We ran DFT (PBEsol) on TaAuO₃ [R3̄c] and found that its hole conductivity effective mass (directional harmonic mean) is 1.107 m₀, its G_Hill is 61.84 GPa, its modulus of elasticity (Hill average) is 170.0 GPa, its c11 is 317.0 GPa and its c12 is 171.6 GPa. When AlGaNP [Pmc2₁] is calculated with r2SCAN meta-GGA, the hole conductivity effective mass (directional harmonic mean) is 0.478 m₀.